Computed values

BaCaGeO4 (space group P21/m) was studied in r2SCAN + SOC, where its valence spin splitting equals 0.00 meV, its valence spin splitting coefficient α equals 0.00 eV Å, its conduction spin splitting equals 0.00 meV and its conduction spin splitting coefficient α equals 0.00 eV Å.
Ba2Pt3O8 (space group No. 166) was studied in r2SCAN + SOC, where its valence spin splitting equals 0.00 meV, its valence spin splitting coefficient α equals 0.00 eV Å, its conduction spin splitting equals 0.00 meV and its conduction spin splitting coefficient α equals 0.00 eV Å.
Within r2SCAN + SOC, CaLa2S4 (space group No. 122) is found to have a valence spin splitting of 0.00 meV and a conduction spin splitting of 0.00 meV.
LiSi2BO6 (space group No. 4) was studied in r2SCAN + SOC, where its valence spin splitting equals 0.00 meV and its conduction spin splitting equals 0.00 meV.
Within r2SCAN + SOC, Ba3Sb2 (space group No. 167) is found to have a valence spin splitting of 0.00 meV, a valence spin splitting coefficient α of 0.00 eV Å, a conduction spin splitting of 0.00 meV and a conduction spin splitting coefficient α of 0.00 eV Å.
Within r2SCAN + SOC, RuC4O4I2 (space group No. 15) is found to have a valence spin splitting of 0.00 meV, a valence spin splitting coefficient α of 0.00 eV Å, a conduction spin splitting of 0.00 meV and a conduction spin splitting coefficient α of 0.00 eV Å.
NaLiTl2F8 (space group No. 10) was studied in r2SCAN + SOC, where its valence spin splitting equals 0.00 meV, its valence spin splitting coefficient α equals 0.00 eV Å, its conduction spin splitting equals 0.00 meV and its conduction spin splitting coefficient α equals 0.00 eV Å.
BaYAuTe2S (space group No. 63) was studied in r2SCAN + SOC, where its valence spin splitting equals 0.00 meV, its valence spin splitting coefficient α equals 0.00 eV Å, its conduction spin splitting equals 0.00 meV and its conduction spin splitting coefficient α equals 0.00 eV Å.
Within r2SCAN + SOC, Ca4LuO(BO3)3 (space group No. 8) is found to have a valence spin splitting of 2 meV and a conduction spin splitting of 0.00 meV.
Within r2SCAN + SOC, SrPb2US6 (space group No. 146) is found to have a valence spin splitting of 34 meV, a valence spin splitting coefficient α of 0.11 eV Å and a conduction spin splitting of 74 meV.
C5H3Ag2N2O5V (space group No. 2) was studied in r2SCAN + SOC, where its valence spin splitting equals 0.00 meV, its valence spin splitting coefficient α equals 0.00 eV Å, its conduction spin splitting equals 0.00 meV and its conduction spin splitting coefficient α equals 0.00 eV Å.
Within r2SCAN + SOC, BaCaMgAsP (space group Cmc21) is found to have a valence spin splitting of 16 meV, a valence spin splitting coefficient α of 0.28 eV Å and a conduction spin splitting of 0.00 meV.
Within r2SCAN + SOC, RaSrBr4 (space group No. 166) is found to have a valence spin splitting of 0.00 meV, a valence spin splitting coefficient α of 0.00 eV Å, a conduction spin splitting of 0.00 meV and a conduction spin splitting coefficient α of 0.00 eV Å.
Within r2SCAN + SOC, NaMgAsO4 (space group No. 82) is found to have a valence spin splitting of 0.00 meV and a conduction spin splitting of 0.00 meV.
Within r2SCAN + SOC, RaAl2O(BO3)2 (space group No. 155) is found to have a valence spin splitting of 1 meV, a valence spin splitting coefficient α of 0.05 eV Å and a conduction spin splitting of 0.00 meV.
LiPaCl6 (space group C2/m) was studied in r2SCAN + SOC, where its valence spin splitting equals 0.00 meV, its valence spin splitting coefficient α equals 0.00 eV Å, its conduction spin splitting equals 0.00 meV and its conduction spin splitting coefficient α equals 0.00 eV Å.
Within r2SCAN + SOC, Ca5TiN4F2 (space group No. 38) is found to have a valence spin splitting of 0.00 meV and a conduction spin splitting of 0.00 meV.
SrPt(PO4)2 (space group C2/m) was studied in r2SCAN + SOC, where its valence spin splitting equals 0.00 meV, its valence spin splitting coefficient α equals 0.00 eV Å, its conduction spin splitting equals 0.00 meV and its conduction spin splitting coefficient α equals 0.00 eV Å.
Sb3O2F5 (space group P2/c) was studied in r2SCAN + SOC, where its valence spin splitting equals 0.00 meV, its valence spin splitting coefficient α equals 0.00 eV Å, its conduction spin splitting equals 0.00 meV and its conduction spin splitting coefficient α equals 0.00 eV Å.
Within r2SCAN + SOC, C10H8AgN3O2 (space group No. 13) is found to have a valence spin splitting of 0.00 meV, a valence spin splitting coefficient α of 0.00 eV Å, a conduction spin splitting of 0.00 meV and a conduction spin splitting coefficient α of 0.00 eV Å.
LiCoS2 (space group No. 164) was studied in r2SCAN + SOC, where its valence spin splitting equals 0.00 meV, its valence spin splitting coefficient α equals 0.00 eV Å, its conduction spin splitting equals 0.00 meV and its conduction spin splitting coefficient α equals 0.00 eV Å.
Within r2SCAN + SOC, Cs4K3LiBr8 (space group No. 166) is found to have a valence spin splitting of 0.00 meV, a valence spin splitting coefficient α of 0.00 eV Å, a conduction spin splitting of 0.00 meV and a conduction spin splitting coefficient α of 0.00 eV Å.
Within r2SCAN + SOC, RbPbBr2Cl (space group No. 140) is found to have a valence spin splitting of 0.00 meV, a valence spin splitting coefficient α of 0.00 eV Å, a conduction spin splitting of 0.00 meV and a conduction spin splitting coefficient α of 0.00 eV Å.
Within r2SCAN + SOC, Ca5Ti2N6 (space group No. 2) is found to have a valence spin splitting of 0.00 meV, a valence spin splitting coefficient α of 0.00 eV Å, a conduction spin splitting of 0.00 meV and a conduction spin splitting coefficient α of 0.00 eV Å.